{"compound": "NaInSe2", "space_group": "I-42d, No. 122", "method": "r2SCAN", "calculated smallest valence-to-conduction band separation at the same k-point [eV]": 1.96}
{"compound": "NaLiPdP2", "space_group": "Cmcm, No. 63", "method": "HSE06", "calculated smallest valence-to-conduction band separation at the same k-point [eV]": 0.49}
{"compound": "LiSi2P3", "space_group": "Imm2, No. 44", "method": "r2SCAN", "calculated smallest valence-to-conduction band separation at the same k-point [eV]": 0.36}
{"compound": "Cu2ZrCl6", "space_group": "C2, No. 5", "method": "HSE06", "calculated smallest valence-to-conduction band separation at the same k-point [eV]": 2.89}
{"compound": "CaH2F2", "space_group": "Pa-3, No. 205", "method": "r2SCAN", "calculated smallest valence-to-conduction band separation at the same k-point [eV]": 8.56}
{"compound": "Ga2AsS2", "space_group": "P-3m1, No. 164", "method": "HSE06", "calculated smallest valence-to-conduction band separation at the same k-point [eV]": 2.20}
{"compound": "Rb2(N3)Cl", "space_group": "I4/mmm, No. 139", "method": "HSE06", "calculated smallest valence-to-conduction band separation at the same k-point [eV]": 5.73}
{"compound": "Rb2ZrO3", "space_group": "Cmcm, No. 63", "method": "HSE06", "calculated smallest valence-to-conduction band separation at the same k-point [eV]": 5.12}
{"compound": "LiBr3·H2O", "space_group": "Cm, No. 8", "method": "HSE06", "calculated smallest valence-to-conduction band separation at the same k-point [eV]": 3.11}
{"compound": "SnSeS", "space_group": "P-3m1, No. 164", "method": "HSE06", "calculated smallest valence-to-conduction band separation at the same k-point [eV]": 1.64}
{"compound": "ordered Cs0.5Rb0.5Cl", "space_group": "Fm-3m, No. 225", "method": "HSE06", "calculated smallest valence-to-conduction band separation at the same k-point [eV]": 6.59}
{"compound": "KBa2Ta3O10", "space_group": "Amm2, No. 38", "method": "HSE06", "calculated smallest valence-to-conduction band separation at the same k-point [eV]": 3.80}
{"compound": "MoTeSe", "space_group": "P6_3mc, No. 186", "method": "rev-vdW-DF2", "calculated smallest valence-to-conduction band separation at the same k-point [eV]": 1.24}
{"compound": "Cs3SbO4", "space_group": "Pnma, No. 62", "method": "HSE06", "calculated smallest valence-to-conduction band separation at the same k-point [eV]": 4.65}
{"compound": "Ba2CaBr3Cl3", "space_group": "P-62m, No. 189", "method": "HSE06", "calculated smallest valence-to-conduction band separation at the same k-point [eV]": 4.81}
{"compound": "Tl2PbMo2O8", "space_group": "R-3m, No. 166", "method": "HSE06", "calculated smallest valence-to-conduction band separation at the same k-point [eV]": 4.37}